* Bi$_{2}$CaS$_{4}$ (I422), constrained to the CaIn$_{2}$S$_{4}$ lattice: MS2 density of states within about 0.2 eV of the Fermi level 0.083 states/eV per atom
* MoSi2-type PdTi$_{2}$: BEEF-vdW density of states within about 0.2 eV of the Fermi level 0.695 states/eV per atom, mean Fermi velocity 3.838 10⁵ m/s
* Fe3PtNi2 (P3m1), on the lattice of Ru3PtNi2: r²SCAN density of states within about 0.2 eV of the Fermi level 1.019 states/eV per atom, spin polarisation near the Fermi level -69.60 %, largest spin moment on one atom 3.090 μB, orbital moment of the most magnetic element 0.056 μB
* La (I4/mmm): r²SCAN+rVV10 density of states within about 0.2 eV of the Fermi level 1.990 states/eV per atom, mean Fermi velocity 3.910 10⁵ m/s